crystal  system  theory  remark  integrated IR absorption intensity per cell, polarised along the surface normal [km/mol]
α-cristobalite SiO2(101) with a single-silanol density of 4.9 nm⁻²  band of the bend of SH bonded to Hf (mixed with the bend of OH bonded to Hf and Si; one mode per cell) at the reacting site after the step O-Hf(OMe)3* + H2S → O-Hf(OMe)2(SH)* + MeOH (earlier: Hf(OMe)4 monomer binds at O-H and loses OMe as MeOH), computational cell 1.6 nm² in area  rev-vdW-DF2  not checked against measurements; the product may have lower forms; less sure, as it couples to atoms that were held  5.7